Within r²SCAN on r²SCAN+rVV10 geometries, an S atom (bonded to H and C, and to Zr of the surface; donating an H bond to O) of intact adsorbed MeSH on surface-hydroxylated m-ZrO2(-111) (4.5 OH_br/nm²) (coverage 0.75 per nm²) (remark: at best metastable, as a reacted form is lower) is found to have a Bader charge of S (ground state) of -0.07 e, a Bader charge of S (with the core hole, counting its charge) of -0.08 e and an adsorbate's gain of Bader electrons with the core hole (which overstates the charge transfer) of 0.18.